Calculated properties

We ran GGA-PBEsol on AgPd8Ge2 (C2/m) and found that its density of states within about 0.4 eV of the Fermi energy is 0.487 states/eV per atom.
We ran HLE17 on Sn3V2Se10 (P-3m1) (under an applied pressure of 2 GPa) and found that its density of states within about 0.4 eV of the Fermi energy is 0.421 states/eV per atom, its degree of spin polarisation around E_F is 68.01 % and its largest atomic spin magnetic moment is 2.132 μB.
When Co21Mn2B6 (Fm-3m) (under biaxial strain of +1.5% in the (001) plane) is calculated with GGA-PBEsol, the density of states within about 0.4 eV of the Fermi energy is 1.224 states/eV per atom, the degree of spin polarisation around E_F is -23.41 %, the largest atomic spin magnetic moment is 2.475 μB, the strain energy E_s is 5.125 meV per atom and the mean biaxial stress (tension positive) is 5.706 GPa.
We ran GGA-PBEsol on InNi2Co2U (Imm2) and found that its density of states within about 0.4 eV of the Fermi energy is 1.180 states/eV per atom.
When Al5NbTi6 (P2/m) (under an applied pressure of 16 GPa) is calculated with LDA, the density of states within about 0.4 eV of the Fermi energy is 0.759 states/eV per atom.
When ordered Cs1.5Rb0.5IrClBr5 (Pmm2) (under an applied pressure of 8 GPa) is calculated with r²SCAN, the density of states within about 0.4 eV of the Fermi energy is 0.518 states/eV per atom and the largest atomic spin magnetic moment is 0.543 μB.
When Ag7AuCd2Sb (Cm) (on the lattice of Ag7AuGa2Sb) is calculated with r²SCAN, the density of states within about 0.4 eV of the Fermi energy is 0.249 states/eV per atom.
We ran BLYP on In3S4 (Fd-3m) and found that its density of states within about 0.4 eV of the Fermi energy is 0.336 states/eV per atom.
When ordered Nb3In0.25Al0.75 (Pmmm) (+0.75% [010] uniaxial strain) is calculated with r²SCAN (remark: doubtful: the average over energy may be far from the value at the Fermi level itself, and can even change the other way), the density of states within about 0.4 eV of the Fermi energy is 1.119 states/eV per atom.
We ran rev-vdW-DF2 on Ti2Re2S7Se (P3m1) (at 2 GPa) and found that its density of states within about 0.4 eV of the Fermi energy is 0.660 states/eV per atom, its degree of spin polarisation around E_F is 1.54 % and its largest atomic spin magnetic moment is 0.228 μB.
We ran r²SCAN on WNb2Hf2C5 (R3m) (under an applied pressure of 6 GPa) and found that its density of states within about 0.4 eV of the Fermi energy is 0.272 states/eV per atom.
We ran GGA-PBEsol on RuW3Ni2Ag2Al8 (Fmmm) and found that its density of states within about 0.4 eV of the Fermi energy is 0.444 states/eV per atom, its polycrystalline shear modulus in the Voigt-Reuss-Hill approximation is 69.33 GPa, its Young's modulus (Voigt–Reuss–Hill average) is 182.5 GPa, its Poisson's ratio (Voigt–Reuss–Hill average) is 0.317, its isotropic aggregate V_P is 5.426 km/s and its speed of sound (shear waves, polycrystal) is 2.811 km/s.